1. diaspore (HAlO2) [Pnma], (010) surface, 7.1 Å film: PET-MAD-S 1.6 (machine-learned potential) surface energy 1.9 J/m2; vs measured: HAlO2 (boehmite, Cmcm): mean surface energy = 0.5 J/m²
2. Ba2GeSe2TeS [Pm]: DFT (r2SCAN) volume 33 Å³/atom
3. hafnium(IV) oxide [P4_2/nmc]: rev-vdW-DF2 (remark: doubtful: it includes the strain energy of another functional's geometry) formation energy -3.7 eV/atom; vs measured: HfO2 (phase not stated): formation enthalpy = -1118 kJ/mol (298 K)
4. TiSiC2(11-20) [P6_3mc], 4.8 Å thick film: DFT (PBEsol) electron affinity 4.1 eV
5. orthorhombic platinum monosilicide [Pnma], neutral missing Pt atom, 32-atom simulation cell, Pt-rich chemical potentials: SevenNet-0 (machine-learned potential) formation energy 1.5 eV
6. CoRe3(10-10) [P6_3/mmc], 13.8 Å thick film: DFT (LDA) density of states within about 0.2 eV of the Fermi level 0.930 states/eV per atom
7. rutile titanium(IV) oxide(100), 13.9 Å thick film: DFT (PBE) mean distance to the nearest neighbour 1.876 Å, distance between the film's outermost nuclei 13.59 Å, shortest distance between two atoms 1.839 Å
8. GaInPAs(100) [Pmn2_1], 8.3 Å thick film: PW91 (remark: doubtful: it includes the strain energy of another functional's geometry) surface energy 0.6 J/m2
9. chalcopyrite copper aluminum selenide(110), 4.0 Å thick film: RPBE (remark: doubtful: it includes the strain energy of another functional's geometry) surface energy 0.2 J/m2
10. CuSrBaO2Br(11-20) [R3m], 6.1 Å thick film: hybrid DFT (HSE06) ionization energy 4.0 eV
11. RhCo3Ni4Al8 [P4/mmm], Cd substituting for Al (site 1 of 4), 6.25% Cd: DFT (LDA) density of states within about 0.4 eV of the Fermi level 0.496 states/eV per atom
12. AlIn2As3 [I-4m2], neutral missing As atom (next to 4 In), 30-atom supercell: WC (remark: doubtful: the moment doesn't fit the electron count, so bands are partly filled on this k-mesh) calculated gap between filled and empty levels 0.000 eV
13. 4H-germanium(0001), hydrogen-terminated film, 13.4 Å thick: MS2 ionization energy 4.6 eV
14. cubic boron monoarsenide [F-43m], neutral missing As atom, 32-atom supercell: DFT (PBEsol) net spin moment of the cell 0.999 μB, largest spin moment on one atom 0.040 μB
15. NiPt3Fe2(001) [P2/m], 19.8 Å thick film: DFT (PBE) mean distance to the nearest neighbour 2.652 Å, distance between the film's outermost nuclei 17.51 Å, shortest distance between two atoms 2.625 Å
16. bcc elemental iron(110), 13.8 Å thick film: DFT (LDA) (remark: doubtful: it includes the strain energy of another functional's geometry) surface energy 3.3 J/m2; vs measured: Fe (δ, Im-3m): mean surface energy = 2.08 J/m² (solid at melting point)